Computed values

Within r2SCAN+rVV10, rhombohedral Bi3La2Ba2 (space group R-3m, No. 166) is found to have a formation enthalpy of -1.09 eV/atom. cubic Pd6SrNaSi (space group F-43m, No. 216) was studied in r2SCAN, where its formation enthalpy equals -0.52 eV/atom. monoclinic TaTi2O6 (space group C2/m, No. 12) was studied in r2SCAN+U, where its mass loss as O2 in the first decomposition step equals 1.4 %. Sr4AgO4(O2) (space group C2/c) was studied in r2SCAN, where its magnetization M equals 0.00 μ_B/atom. Within r2SCAN, orthorhombic ZnTi4N2 (space group Cmcm, No. 63) is found to have a ρ of 5.51 g cm⁻³, a formation energy with respect to competing phases of 16 meV atom⁻¹, a cohesive energy of 5.54 eV/atom and a density of states at the Fermi energy of 0.34 per eV per atom. Within r2SCAN+rVV10, the (010) surface of MgAl4As4Te (space group Cmc21) is found to have a surface energy σ of 0.65 J/m². Mg3In2Sn3As8 (space group P-42m) was studied in HSE06, where its calculated band-gap energy equals 0.87 eV. Within r2SCAN+rVV10, monoclinic Zn3HgSi21P3 (space group C2/m, No. 12) is found to have a formation enthalpy of -0.04 eV/atom. Within r2SCAN, tetragonal Hf5As4 (space group I4/m, No. 87) is found to have a ρ of 10.68 g cm⁻³, a formation energy with respect to competing phases of 258 meV atom⁻¹, a cohesive energy of 5.63 eV/atom and a density of states at the Fermi energy of 0.47 per eV per atom. Within r2SCAN, orthorhombic Mn2Y2B7C (space group Pmc2_1, No. 26) (elements: metals) is found to have a formation energy of the most stable exchange antisite pair of 3.22 eV. Experiment gives GaAs (F-43m) a cohesive energy of 3.17 eV per atom (enthalpy of atomisation). Experiment gives GaAs (cubic, F-43m) a density of 5307 kg/m³ (single crystal). 4H-gallium(III) arsenide was studied in r2SCAN, where its ρ equals 5.28 g cm⁻³, its formation energy with respect to competing phases equals 5 meV atom⁻¹ and its cohesive energy equals 3.30 eV/atom. Within EOM-CCSD, cubic perovskite CsCaF3 (space group Pm-3m) is found to have a mean photon energy of the F-centre absorption band by equation-of-motion CCSD of 4.05 eV, a F-centre transition energy (lowest band component, EOM-CCSD) of 3.74 eV and a F-centre absorption band splitting by equation-of-motion CCSD of 0.92 eV.